Simulation summary

crystal & space group & system & theory & remark & result \\
\hline
Cs2PbSnI6 & P4/m & - & PET-OMat-S (machine-learned potential) & - & Voigt–Reuss–Hill shear modulus 6.13 GPa; aggregate Young's modulus Y (VRH) 16.18 GPa; C11 19.42 GPa; C12 12.85 GPa; C13 9.38 GPa; C33 35.41 GPa \\
K2WO4 & C2/m & - & PBEsol & - & electron effective mass m* 0.58 mₑ \\
CrIn2O4 & Fd-3m, cubic & - & LDA & not the ground state & maximum spin magnetic moment on a single atom 3.305 μB \\
PbMnAs2 & R3m, rhombohedral & pressure: 4 GPa & PBE & - & cell volume per atom 26.2 Å³/atom \\
PdPt3Se3Te & Pm, monoclinic & - & MACE-MPA-0 (machine-learned potential) & - & ΔHf -0.31 eV/atom \\
iron palladium (FePd) & P3m1, trigonal & - & MEAM (force field) & - & cell volume per atom 13.5 Å³/atom \\
ordered Sc0.5Ga0.5N & R-3m, rhombohedral & - & LDA & - & ΔHf -1.31 eV/atom \\
WSeTe & P-6m2, hexagonal & - & vdW-DF-cx & - & calculated lowest direct band-gap energy E_dir 0.640 eV \\
SrPbTi2O6 & I-42m, tetragonal & biaxially strained by +0.75% in the (110) plane & SevenNet-0 (machine-learned potential) & - & cell volume per atom 12.6 Å³/atom \\
Ta3Se4S2 & - & sheet & PBEsol & - & nearest-neighbor distance averaged over all atoms 2.510 Å; z_max − z_min of the atomic positions 3.346 Å; lattice parameter a 5.897 Å; lattice parameter b 10.21 Å; ⟨d⟩ from the Ta site to its 6 NNs 2.544 Å \\
CdPb5O6 & - & atomically thin sheet, ΔL/L0 = +1% along the in-plane direction orthogonal to a shortest lattice vector, other dimensions clamped & PW91 & - & calculated lowest direct band-gap energy E_dir 2.296 eV \\
Sc2SeTe2 & - & atomically thin sheet & r²SCAN & - & ionization potential (IP) 5.69 eV \\
Cr2OTeI2 & Pmm2, orthorhombic & - & r2SCAN+rVV10 & - & ΔHf -0.74 eV/atom \\
GeTiO4 & F-43m & - & PBEsol & - & ΔHf -2.29 eV/atom \\
KLaTi2O6 & Fm-3m, cubic & - & HSEsol & - & calculated lowest direct band-gap energy E_dir 3.195 eV \\
Ge2SbGaTe5 & P3m1, trigonal & P3m1 atomic arrangement with 30% mixed pairs & rVV10 & - & mass per unit volume 5.920 g/cc; nearest-neighbor distance averaged over all atoms 2.935 Å; lattice parameter a 4.254 Å; c lattice constant 34.89 Å \\